formula & case & functional & remark & Bader charge per area on the lower Al (positive = electron loss) [e/nm²] & net charge per unit area of the TiN from Bader analysis [e/nm²] & Bader charge per area on the upper Al (positive = electron loss) [e/nm²] \\
\hline
Ti-terminated rock-salt TiN(111) barrier layer of 7 atomic planes between fcc Al(111) leads & listed from the bottom up, strained by up to 3.7%, close-packed rows parallel, the two leads twinned & r2SCAN & an idealized interface & -5.5 & 10.8 & -5.3 \\